Computed values

δ′-Ti2N (I41/amd) by PBEsol with the coupling to phonons => Sommerfeld coefficient γ 3.64 mJ/(mol K²)
La₃Sb₂Te (No. 71) by PBEsol with the coupling to phonons => Sommerfeld coefficient γ 6.09 mJ/(mol K²)